cubic YPdSb (F-43m) (same cell size and shape as YNiSb) was studied in HSE, where its calculated band gap equals 0.51 eV.
Within r²SCAN, cubic TaGe (F-43m) is found to have a volume of 24.6 Å³/atom.
monoclinic ordered Sn<sub>0.6</sub>Si<sub>0.4</sub> (Cm) was studied in B3LYP, where its calculated band gap equals 0.97 eV.
PbSiAs2 (R3m) was studied in PET-MAD-S 1.6+D3(BJ) (machine-learned potential), where its energy of formation equals 0.03 eV/atom.
monoclinic AuNaTe<sub>4</sub> (P2/c) was studied in PBE+D3 (remark: doubtful: the gap is so narrow that the bands may be inverted), where its hole mass (harmonic mean over directions) equals 0.310 m_e.
Within GGA-PBEsol, tetragonal YSc<sub>2</sub>InN<sub>4</sub> (I-4m2) is found to have a hole mass (harmonic mean over directions) of 0.396 m_e.
Cs2Ge2Cl3Br3 (P-4m2) was studied in HSE, where its calculated band gap equals 1.58 eV.
orthorhombic Fe<sub>3</sub>CoNi<sub>8</sub> (Pmmm) ((100) biaxial strain, ε<sub>∥</sub> = -2.25%, ε<sub>⊥</sub> = 0) was studied in GGA-PBEsol, where its net moment equals 1.20 μB/atom.